DFT results

| Compound | Symmetry | Theory | Result |
|---|---|---|---|
| type-V clathrate Si | P63/mmc | r2SCAN | second-order elastic constant C11 148 GPa; second-order elastic constant C12 49.0 GPa; second-order elastic constant C13 49.4 GPa; second-order elastic constant C33 149 GPa; second-order elastic constant C44 50.4 GPa |
| orthorhombic Ca3MgIn2 | Cmmm | r2SCAN | second-order elastic constant C11 75.1 GPa; second-order elastic constant C12 0.2 GPa; second-order elastic constant C13 26.8 GPa; second-order elastic constant C22 74.4 GPa; second-order elastic constant C23 28.3 GPa; second-order elastic constant C33 47.6 GPa |
| tetragonal MgCu5In2 | P4/mmm | r2SCAN | second-order elastic constant C11 186 GPa; second-order elastic constant C12 34.1 GPa; second-order elastic constant C13 99.1 GPa; second-order elastic constant C33 122 GPa; second-order elastic constant C44 72.8 GPa; second-order elastic constant C66 11.6 GPa |
| orthorhombic Ca2Co2GaC | Immm | r2SCAN | second-order elastic constant C44 14.0 GPa; second-order elastic constant C55 28.5 GPa; second-order elastic constant C66 48.8 GPa |
| Mn2VS4 | P-1 | r2SCAN | second-order elastic constant C45 -6.4 GPa; second-order elastic constant C46 6.5 GPa; second-order elastic constant C56 1.0 GPa |
| cubic Dy6Zn23 | Fm-3m | r2SCAN | second-order elastic constant C11 135 GPa; second-order elastic constant C12 61.5 GPa; second-order elastic constant C44 59.1 GPa |
| tetragonal Y2Cu3AgGa4 | P-4m2 | r2SCAN | second-order elastic constant C11 146 GPa; second-order elastic constant C12 57.9 GPa; second-order elastic constant C13 93.4 GPa; second-order elastic constant C33 133 GPa; second-order elastic constant C44 51.3 GPa; second-order elastic constant C66 40.0 GPa |
| monoclinic BaBiO2F | P21/m | r2SCAN | second-order elastic constant C11 40.9 GPa; second-order elastic constant C12 26.1 GPa; second-order elastic constant C13 24.1 GPa; second-order elastic constant C22 96.5 GPa; second-order elastic constant C23 25.4 GPa; second-order elastic constant C33 61.8 GPa |
| orthorhombic YScPdCu | Amm2 | r2SCAN | second-order elastic constant C44 19.7 GPa; second-order elastic constant C55 31.5 GPa; second-order elastic constant C66 36.7 GPa |
| tetragonal BaIn6Ge2 | P4/mmm | r2SCAN | second-order elastic constant C11 44.4 GPa; second-order elastic constant C12 43.5 GPa; second-order elastic constant C13 36.6 GPa; second-order elastic constant C33 50.6 GPa; second-order elastic constant C44 7.7 GPa; second-order elastic constant C66 14.7 GPa |
| monoclinic Ta2Nb5 | C2/m | r2SCAN | second-order elastic constant C46 -11.0 GPa |
| monoclinic IrSiS | P21/c | r2SCAN | second-order elastic constant C11 290 GPa; second-order elastic constant C12 85.5 GPa; second-order elastic constant C13 102 GPa; second-order elastic constant C22 375 GPa; second-order elastic constant C23 90.7 GPa; second-order elastic constant C33 321 GPa |